Computed values

Formula & Symmetry & Method & Computed band gap [eV] \\
\hline
triclinic AsPO$_{2}$F$_{6}$ & P$\bar{1}$, no. 2 & PBE0-1/3 & 8.93 \\
FePtAl2 & P4/mmm & LDA & 0.00 \\